First-principles data

MgZr(BO₃)₂ in R3̄, #148 / HSE06 hybrid DFT / lattice thermal conductivity along the a axis at room temperature from the Boltzmann transport equation with HSE06: 9.55 W/mK / κ_L along b at room temperature (BTE, HSE06): 9.55 W/mK / c-axis lattice thermal conductivity at room temperature from the Boltzmann transport equation with HSE06: 7.00 W/mK / Λ at κ_cum/κ_L = 0.5 (HSE06 phonon BTE, 300 K): 28.4 nm / directionally averaged lattice thermal conductivity κ_L of the isotopically pure crystal at room temperature from the HSE06 phonon BTE: 8.97 W/mK / fractional four-phonon scattering rate Γ_4/Γ_tot of heat-carrying phonons at room temperature from the HSE06 Boltzmann transport equation (BTE): 4.7 %